La2O2Te in I4/mmm, No. 139 / revPBE / formation energy -2.90 eV atom⁻¹
montebrasite (LiAlPO5H) / HSE06+D3 / formation energy -2.52 eV atom⁻¹